According to AM05+U, SrNi2F6 (P-31m) has a largest spin moment on one atom of 1.852 μB.
At the HISS level, a TiSe(11$\bar{2}$0) slab (P$\bar{6}$m2, no. 187) (6.7 Å film) shows an electron affinity of 3.83 eV.
According to DFT-HSE06, the (010) surface of Ag6ZnGa5 (C2/m) (4.4 Å film) has a theoretical band gap of 0.00 eV.
At the DFT-PBEsol level, TiW2CrN2 (P4mm) shows a volume of 11.0 Å³/atom.
According to DFT-PBEsol, an Y$_2$Al$_3$Si$_2$(100) slab (C2/m, no. 12) (9.9 Å film) has a surface energy of 1.40 J/m2.
At the r2SCAN+SOC level, a Nb$_6$Mo$_5$Al(001) slab (Immm, no. 71) (13.6 Å film) shows a density of states within about 0.2 eV of the Fermi level of 0.780 states/eV per atom.
According to DFT-PBEsol, Li$_2$SiS$_3$ (Cc, no. 9) has a formation energy of -1.08 eV/atom.
At the PBE0 level, Sc$_4$P$_2$SbAsO$_{16}$ (Immm, no. 71) shows a theoretical band gap of 3.54 eV.